BLYP run on K2CoTe2 (#72), moments aligned ferromagnetically finished: net magnetic moment = 0.58 μB per atom
AM05 run on Ni2Si (P63/mmc), on the lattice of Pd2Si finished: net magnetic moment = 0.00 μB per atom
rVV10+SOC run on V2Pt2Se5Te3 (#156), at the lattice parameters of Ta2Pt2Se5Te3 finished: net magnetic moment = 0.20 μB per atom
DFT (r2SCAN) run on ZnCdMnNbO6 (#1), magnetic moments reversed on every other (100) plane finished: net magnetic moment = 0.00 μB per atom
HSE12 run on Mn3Sn2 (#62) finished: net magnetic moment = 2.55 μB per atom
AM05 run on HfFe6Ge6 (P6/mmm), -0.8% biaxial strain in the (10-10) plane finished: net magnetic moment = 0.58 μB per atom
DFT (r2SCAN) run on KCoBr3 (#194), magnetic moments reversed on every other (0001) plane finished: net magnetic moment = 0.00 μB per atom
DFT (r2SCAN) run on NbCu7 (#225) finished: net magnetic moment = 0.23 μB per atom
BEEF-vdW run on Sc3MoCo4 (#123) finished: net magnetic moment = 0.42 μB per atom
DFT (r2SCAN) run on Rh3Ni5 (#119) finished: net magnetic moment = 0.90 μB per atom
hybrid DFT (HSE06) run on Mo3Pt12Al (#123) finished: net magnetic moment = 0.35 μB per atom
DFT (PBEsol) run on HgCoC4N4Se4 (#82), ε_biax = -1.6% in the (001) plane (remark: doubtful: it relaxed to a cell whose proportions differ from the given one's by over 8%) finished: net magnetic moment = 0.21 μB per atom
DFT (PBEsol) run on PdNi2 (P-3m1), -0.75% biaxial strain in the (0001) plane finished: net magnetic moment = 0.56 μB per atom
DFT (r2SCAN) run on UPtSn (P-62m), +1.5% uniaxial strain along [1-100], other dimensions held finished: net magnetic moment = 1.01 μB per atom
DFT (PBEsol) run on Ag2Sb2MnSe6 (#5), C2-ordered, unlike-pair fraction 67% finished: net magnetic moment = 0.30 μB per atom
rev-vdW-DF2 run on V2Sn3S6Se4 (P3m1), +1% uniaxial strain along [11-20] finished: net magnetic moment = 0.14 μB per atom